When the point defect P(O) in MgO (charge +2, spin 1/2, about C2 symmetry, nucleus: Mg with 5 O at 1.93 to 2.18 Å and 1 P at 2.41 Å, 2.41 Å from the atom with the most spin, mean of 2 alike) is calculated with HSE06 (remark: this charge is never the stable one; the isotropic part lacks core polarization), the principal ²⁵Mg hyperfine value (smallest in size) is -7.07 MHz, the principal ²⁵Mg hyperfine value (middle in size) is -7.08 MHz and the principal ²⁵Mg hyperfine value (largest in size) is -13.2 MHz.